compound & functional & remark & thermochemical threshold at 0 K [eV] \\
\hline
reaction ReI$_{3}$(g) + e⁻ → ReI$_{2}$⁺(g) + I⁻(g) + e⁻ & r²SCAN-D4//ωB97X-D3(BJ) & not checked against measurements & 7.50 \\
reaction FeI(CO)(g) + e⁻ → Fe(CO)⁺(g) + I⁻(g) + e⁻ & CCSD(T)//ωB97X-D3(BJ) & not checked against measurements & 7.47 \\
gas-phase dissociative ionization e⁻ + SiF4(PMe3) → SiF3(PMe3)⁺ + F + 2 e⁻ & PBE0-D3(BJ)//ωB97X-D3(BJ) & not checked against measurements & 11.19 \\
reaction SnHCl(g) + e⁻ → SnCl⁺(g) + H⁻(g) + e⁻ & PBE0-D3(BJ)//ωB97X-D3(BJ) & not checked against measurements & 9.03 \\